Calculated properties

Compound	Symmetry	Case	Method	Remark	κ<sub>lat</sub> perpendicular to c at 300 K [W m⁻¹ K⁻¹]	κ<sub>L</sub> ∥ c at 300 K [W m⁻¹ K⁻¹]
4H-SiC	P63mc	Mn on C's site, 4H polytype, quasi-cubic (k) C site, charge +2, 3 unpaired electrons, Mn relaxed off the site, like an interstitial beside a vacancy, no free-carrier scattering, 1e20 defects/cm³	r²SCAN + T-matrix and Boltzmann transport	this method missed its lab check on dopants that give free carriers; the defect's scattering is probably a little low; leaves out scattering by the defect's spin or reorientation	147	136